Calculated properties

β-Si3N4(0001) with 6.0 NH2 and 6.0 NH per nm², Cl atom (in Cl4Mo; bonded to Mo; one of 4 alike) of the adsorbed product of the step N-H* + MoCl5 → N-MoCl4* + HCl, coverage 0.67 per nm²
functional: r2SCAN ΔSCF on r2SCAN+rVV10 geometries
remark: its lab check passed, but had no case like this; the product may have lower forms
Cl 2p3/2 binding energy (referenced to the vacuum level of the adsorbate-free surface, calibrated to one measured line): 201.73 eV

(101) face of alpha-cristobalite SiO₂ carrying 4.9 hydroxyls per square nanometre as single silanols, Cl atom (in Cl3H3HfO4Ta; bonded to Hf; accepting an H bond from O; one of 3 alike) of the adsorbed product of the step Ta-O-H* + HfCl4 → Ta-O-HfCl3* + HCl (earlier: TaCl5 binds at O-H and loses Cl as HCl, then H2O replaces the grafted group's Cl with OH, releasing HCl (four times)), adsorbed at an areal density of 0.61/nm²
functional: PBEsol ΔSCF on r2SCAN+rVV10 geometries
remark: its lab check passed, but had no case like this; the product may have lower forms
Cl 2p3/2 binding energy (referenced to the vacuum level of the adsorbate-free surface, calibrated to one measured line): 204.44 eV

hydroxyl-terminated MgO(111) with 13.1 bridging OH groups per square nanometer, Cl atom (in Cl3Hf; bonded to Hf; accepting an H bond from O; one of 3 alike) of the adsorbed product of the step O-H* + HfCl4 → O-HfCl3* + HCl, adsorbed at an areal density of 1.09/nm²
functional: PBEsol ΔSCF on r2SCAN+rVV10 geometries
remark: its lab check passed, but had no case like this; the product may have lower forms
Cl 2p3/2 binding energy (referenced to the vacuum level of the adsorbate-free surface, calibrated to one measured line): 201.38 eV

clean (110) surface of molybdenum, Cl atom (bonded to Mo, and to 2 Mo of the surface) of intact adsorbed MoO2Cl2, adsorbed at an areal density of 0.89/nm²
functional: r2SCAN ΔSCF on r2SCAN+rVV10 geometries
remark: its lab check passed, but had no case like this; partly dissociated, with a bond stretched by over 18%; at best metastable, as a reacted form is lower
binding energy of the Cl 2p3/2 photoemission line (zero at the Fermi level, calibrated using one measured line): 198.89 eV

orthorhombic Hf₀.₅Zr₀.₅O₂ thin film between (111)-oriented TiN electrodes, with 5.6 additional oxygen atoms per square nanometer, added Cl atom (bonded to 3 Ti at 2.43 to 2.56 Å and 3 Zr at 2.52 to 3.10 Å; 1.6 Å into the orthorhombic Hf0.5Zr0.5O2 from the electrode's outer plane that the polarization points away from) at Cl on O's site (1.6 Å into the orthorhombic Hf0.5Zr0.5O2 from the electrode's outer plane that the polarization points away from) in a stack
functional: r2SCAN ΔSCF
remark: atoms' shifts narrowly missed their lab check; one small model of the interface; the oxide has a head-to-head domain wall; the oxide's binding energies are probably too high
chlorine 2p3/2 photoelectron binding energy E_b below the Fermi level, calibrated to one experimental reference line: 201.30 eV

clean (111) surface of copper, Cl atom (in Cl4Mo; bonded to Mo, and to Cu of the surface; one of 2 alike) of the adsorbed product of the step MoCl5 → MoCl4* + Cl*, adsorbed at an areal density of 1.14/nm²
functional: PBEsol ΔSCF on r2SCAN+rVV10 geometries
remark: its lab check passed, but had no case like this; the product may have lower forms
binding energy of the Cl 2p3/2 photoemission line (zero at the Fermi level, calibrated using one measured line): 198.39 eV

amorphous Al₂O₃ bearing 7.2 fluorine atoms per square nanometer, Cl atom (bonded to Ti, and to Al of the surface; Cl-Ti 2.37 Å, Cl-surface Al 2.51 Å) of intact adsorbed TiCl4, adsorbed at an areal density of 0.90/nm²
functional: PBEsol ΔSCF on r2SCAN+rVV10 geometries
remark: its lab check passed, but had no case like this; one small patch, and a learned potential made the glass; the surface is metastable, as it has a lower form; partly dissociated, with a bond stretched by over 18%; a bond of the surface opens
Cl 2p3/2 binding energy (referenced to the vacuum level of the adsorbate-free surface, calibrated to one measured line): 205.08 eV

silicon (100) surface in the 2×1 reconstruction with one chlorine atom bonded to each dimer atom, Cl atom (in CH3AlCl; bonded to Al) of reacted AlMe2Cl (split into CH3AlCl2 (with Cl from the slab, with no bond to the surface) and CH3 (on Si)), adsorbed at an areal density of 0.85/nm²
functional: PBEsol ΔSCF on r2SCAN+rVV10 geometries
remark: its lab check passed, but had no case like this; other products may be lower
Cl 2p3/2 binding energy (referenced to the vacuum level of the adsorbate-free surface, calibrated to one measured line): 204.68 eV

(2×2)-O_fcc/Ir(111) at θ_O = 0.25, Cl atom (bonded to Ir of the surface) of reacted SiH2Cl2 (split into ClHSi (on Ir and O), OH (with O from the slab, with no bond to the surface) and Cl (on Ir)), adsorbed at an areal density of 0.98/nm²
functional: PBEsol ΔSCF on r2SCAN+rVV10 geometries
remark: its lab check passed, but had no case like this; other products may be lower
binding energy of the Cl 2p3/2 photoemission line (zero at the Fermi level, calibrated using one measured line): 197.34 eV

clean (110)-oriented RuAl surface, Cl atom (bonded to P, and to Ru of the surface) of intact adsorbed PCl3, adsorbed at an areal density of 1.00/nm²
functional: r2SCAN ΔSCF on r2SCAN+rVV10 geometries
remark: its lab check passed, but had no case like this; at best metastable, as a reacted form is lower
binding energy of the Cl 2p3/2 photoemission line (zero at the Fermi level, calibrated using one measured line): 198.79 eV

bare monoclinic ZrO2(-111), Cl atom (in Cl3Hf; bonded to Hf, and to Zr of the surface; Cl-Hf 2.49 Å, Cl-surface Zr 2.81 Å) of the adsorbed product of the step HfCl4 → HfCl3* + Cl*, coverage 0.75 per nm²
functional: PBEsol ΔSCF on r2SCAN+rVV10 geometries
remark: its lab check passed, but had no case like this; the product may have lower forms
Cl 2p3/2 binding energy (referenced to the vacuum level of the adsorbate-free surface, calibrated to one measured line): 204.21 eV

bare W(110), Cl atom (in Cl3Mo; bonded to Mo, and to 3 W of the surface) of the adsorbed product of the step MoCl4* → MoCl3* + Cl* (earlier: MoCl5 dissociates at its bond to Cl), coverage 0.88 per nm²
functional: RPBE ΔSCF on r2SCAN+rVV10 geometries
remark: its lab check passed, but had no case like this; the product may have lower forms
binding energy of the Cl 2p3/2 photoemission line (zero at the Fermi level, calibrated using one measured line): 199.89 eV